Computed values

- tetragonal cadmium indium selenide (CdIn₂Se₄) (space group #121), (101) surface plane, 5.3 Å thick: HSE06@PBE calculated band-gap energy 2.15 eV; vs observed: bulk CdIn2Se4 (α, P-42m): band gap = 1.55 eV (indirect, photoconductivity)
- tetragonal YMo₄N₅ (space group #123), neutral N vacancy (V_N) (4-fold site), vs. pure elements, 30 atoms/cell: GGA-PBEsol formation energy E_f 2.84 eV